Au₂Al₂C₃ (R3m) (4.5 GPa) was studied in DFT-r2SCAN, where its density of states N(E) averaged over approximately EF ± 0.2 eV equals 0.373 states/eV per atom.
Sc5PSe4 (I4/m) was studied in DFT (LDA), where its density of states N(E) averaged over approximately EF ± 0.2 eV equals 0.518 states/eV per atom.